Computed values

BaMgAu2In (I-4m2) | r²SCAN | bare Drude plasma energy: 4.79 eV | unscreened plasma energy (minimum over polarisation directions): 4.00 eV | first (lowest) plasmon energy: 8.09 eV | Q<sub>LSP</sub> (−ε′/ε″) at 633 nm: 1.2 | solar absorptance α<sub>s</sub> (opaque): 33 % | visible light transmittance of a 10 nm film: 42 %